Simulation summary

Q: What does PBEsol on HSE06 geometries give for the strontium–hydrogen complex (Sr_La–H_i) in hexagonal La2O3 (charge -1, spin 1/2, about Cs symmetry, nucleus: H with 6 O at 2.46 to 2.53 Å, 5 La at 2.70 to 2.79 Å and 1 Sr at 2.71 Å, part of the defect and with the most spin) (remark: this charge is never the stable one)?
A: The A_iso(¹H) is 927 MHz, the ¹H anisotropic hyperfine constant b (A∥ = a + 2b) is 1.95 MHz and the net unpaired spin inside the atomic Voronoi polyhedron is 0.548 electrons.